Computed values

* single Cu adatom at an A-type step on Cu(111) with 50% Ti in the edge row, at every other site: r2SCAN+rVV10 (remark: this method missed its lab check on barriers; the added element's arrangement is assumed) upper-terrace diffusion barrier (hopping) 0.044 eV, diffusion barrier for hopping along the lower step edge 0.436 eV, step-edge crossing barrier for a downward hop, referenced to the adatom at the upper edge 0.536 eV, E$_{ES}$ (hopping), descent saddle relative to terrace saddle 0.291 eV, step-down diffusion barrier via atomic exchange, relative to the upper-edge site 0.192 eV, ΔE$_{ES}$ for the exchange mechanism, E$_{TS}$(descent) − E$_{TS}$(terrace) -0.053 eV
* isolated Ru adatom at the A-type step (square microfacet) of Ru(0001), with every third edge site occupied by Al: RPBE (remark: the same calculation in r2SCAN+rVV10 missed its lab check on barriers; the added element's arrangement is assumed) upper-terrace diffusion barrier (hopping) 0.740 eV, diffusion barrier for hopping along the lower step edge 1.299 eV, step-edge crossing barrier for a downward hop, referenced to the adatom at the upper edge 0.915 eV, E$_{ES}$ (hopping), descent saddle relative to terrace saddle 0.365 eV, step-down diffusion barrier via atomic exchange, relative to the upper-edge site 0.466 eV, ΔE$_{ES}$ for the exchange mechanism, E$_{TS}$(descent) − E$_{TS}$(terrace) -0.084 eV